VN in I41md, Pb substituting for V, 1 in 18; HSE06 (remark: doubtful: a hybrid seldom loses a moment, so this one has probably kept a false state from its start); calculated widest DOS gap near the Fermi level E$_{F}$: 0.358 eV; calculated HOMO-LUMO gap: 0.000 eV; total magnetic moment per cell: 0.000 μ_B; max. atomic spin moment m$_{s}$: 0.002 μ_B; vs experiment: undoped VN (NaCl type, Fm-3m): band gap = 0 eV (a metal, no gap)
Cd$_{3}$Mg$_{2}$S$_{3}$Se$_{2}$ in Cm; DD-r2SCANH; calculated widest DOS gap near the Fermi level E$_{F}$: 2.388 eV; calculated HOMO-LUMO gap: 2.388 eV